DFT results

Lu2O4Zn (space group Imm2) | r2SCAN | formation energy -3.19 eV per atom
NbP5Ti3 (space group P-62m) | r²SCAN+rVV10 | net magnetic moment 0.00 μB per atom
Se5Sn2Sr (space group P63/mcm) | r2SCAN (remark: the magnetic order is undecided) | net magnetic moment 0.03 μB per atom
CrNiAg2 (space group P4mm) | r2SCAN | density 9.25 g/cm³ | energy above competing phases 69 meV/atom | cohesive energy 3.40 eV/atom | states at Fermi level 0.44 per eV per atom